Calculated properties

We ran r2SCAN+SOC on SnAg2SrSe4 (I222, #23) (remark: The undoped crystal's own electrons and holes change the coefficient by 10 μV/K or more up to 10¹⁸ per cm³ at 300 K, up to 10¹⁹ at 600 K and up to 10¹⁹ at 900 K, and the second set's often at heavier doping and lower temperature too. Those values hang on the gap, and on giving electrons and holes the same relaxation time. r2SCAN usually makes a gap too narrow. HSE06 gives these bands a gap of 0.62 eV) and found that its undoped conductivity over relaxation time (300 K) is 0.019 ×10¹⁸ per Ω m s, its undoped conductivity over relaxation time (600 K) is 0.34 ×10¹⁸ per Ω m s and its undoped conductivity over relaxation time (900 K) is 1.1 ×10¹⁸ per Ω m s. We ran r2SCAN+SOC on Si3As4 (P-43m, #215) (remark: The undoped crystal's own electrons and holes change the coefficient by 10 μV/K or more up to 10¹⁸ per cm³ at 600 K and up to 10¹⁹ at 900 K, and the second set's often at heavier doping and lower temperature too. Those values hang on the gap, and on giving electrons and holes the same relaxation time. r2SCAN usually makes a gap too narrow. HSE06 gives these bands a gap of 0.92 eV) and found that its undoped conductivity over relaxation time (600 K) is 0.025 ×10¹⁸ per Ω m s and its undoped conductivity over relaxation time (900 K) is 0.39 ×10¹⁸ per Ω m s.